1. sinoite (disilicon dinitride oxide), Ge atom occupying a Si lattice site, most favourable atomic arrangement for each defect charge: r²SCAN (remark: not checked against measurements) lowest eigenvalue of the elastic dipole tensor in charge state 0 (positive for lattice expansion) 2.8 eV, median of the three elastic dipole tensor eigenvalues for the defect with charge 0 (positive when the crystal tends to expand) 3.9 eV, P$_1$ in the 0 charge state (elastic dipole principal values ordered P$_1$ ≥ P$_2$ ≥ P$_3$, positive for dilatation of the crystal) 4.4 eV
2. dimerized Si(100) (2×1) with a monolayer of H, one on each dimer atom, surface Si atom (bonded to 3 Si, and to O of the adsorbate; level with the adsorbate-free surface's top heavy atom) beside reacted acetone (turned into C3H7O (with H from the slab, on Si)), adsorption density 0.85 nm⁻²: PBEsol ΔSCF on r2SCAN+rVV10 geometries (remark: other products may be lower) Si 2p3/2 binding energy (referenced to the vacuum level of the adsorbate-free surface, calibrated to one measured line) 104.72 eV, ΔE$_B$(Si 2p3/2) relative to the substrate line 0.73 eV
3. aqueous conversion of [Ce(OH)3(H2O)3] (distorted octahedral, doublet) to [Ce(OH)3(H2O)2] (trigonal bipyramidal, doublet), H₂O(l) used to balance the equation: PBE0-D3(BJ)/SMD//B3LYP-D4 with no outer waters (remark: not checked against measurements) ΔG° at 25 °C -2.7 kJ mol⁻¹
4. low-density amorphous InGaZnO$_4$ (5.53 g/cm³), O atom (bonded to 1 In, 1 Ga and 1 Zn at 1.81 to 2.08 Å), non-defective cell, melt-quench realization 6: r2SCAN with semicore states (remark: such values missed their lab check; a learned potential made the glass) ¹⁷O C_Q 3.98 MHz
5. gas-phase abstraction from SiHCl$_3$ by OH to form SiCl$_3$ and H$_2$O: ωB97M-V on a saddle from the learned potential OrbMol-v2 (remark: not checked against measurements; DFT didn't confirm this saddle) TS electronic energy relative to isolated reactants (doublet surface) -1.1 kJ mol⁻¹
6. gaseous SiEt, name: ethylsilicon: binary-encounter-Bethe (BEB) theory on Hartree-Fock orbitals with an ωB97M-V threshold (remark: not checked against measurements) total electron ionization (EI) cross-section maximum 9.87 Å², electron impact energy at maximum σ$_{ion}$ 60 eV
7. the gas-phase dissociative electron attachment e⁻ + MnF4 → MnF3⁻ + F: r2SCAN-D4//ωB97X-D3(BJ) (remark: not checked against measurements) thermodynamic threshold (T = 0 K) 0.21 eV
8. dissociation step *cyclo[C(CH$_2$CH$_3$)(SiH$_3$)CHCHCHCH] → *EtC5H4 + *SiH$_3$ on Ni$_2$Si(100) (δ phase, Ni-terminated, axes b < a < c): r2SCAN+rVV10//rev-vdW-DF2 (remark: not checked against measurements) reaction energy for separately adsorbed reactants and products -0.77 eV
9. B in place of one Si atom 4.5 Å below the Si-terminated CoSi2(111) surface: r2SCAN+rVV10 on rescaled rev-vdW-DF2 geometries (remark: the same calculation in rev-vdW-DF2 missed its lab check on pure metals; the thin clean slab is slightly more stable with its upper planes slid; a whole plane shifted sideways, so it may depend on the slab's size; reference state: a whole plane shifted sideways, so it may depend on the slab's size) segregation energy relative to the equivalent site 6.1 Å below the surface (negative if this site is favored) -0.05 eV
10. the gas-phase reaction [Ca(Me-amd)2]2 → 2 Ca(Me-amd)2, Me-amd: N,N'-dimethylacetamidinato: ωB97M(2)//PBE0-D3(BJ) (remark: not checked against measurements) ΔH$_{diss}$ at 298 K 181.8 kJ mol⁻¹
11. tetragonal CaAl$_4$ (I4/mmm), r2SCAN-relaxed structure: HSE06 + Boltzmann transport with a constant mean free path (remark: not checked against measurements) transverse Lorentz-force magnetoresistance Δρ/ρ (mean over three axes, B × MFP = 100 T nm) 3.9 %, transverse Lorentz-force magnetoresistance Δρ/ρ (mean over three axes, B × MFP = 1000 T nm) 83 %, longitudinal orbital magnetoresistance Δρ/ρ at Bℓ = 100 T nm, averaged over three axes 2.1 %, longitudinal orbital magnetoresistance Δρ/ρ at Bℓ = 1000 T nm, averaged over three axes 27 %
12. α-PbO2-type TiO2 with 1 Be for Ti and 1 O vacancy in 8 formula units, lowest arrangement found, stress-free: PBEsol (remark: the same calculation in r2SCAN+rVV10 missed its lab check; the α-PbO2-type cell is partly reconstructed; these methods wrongly put other TiO2 phases below rutile; the α-PbO2-type cell's phonons weren't tested) total energy with respect to the rutile phase -18.2 meV per formula unit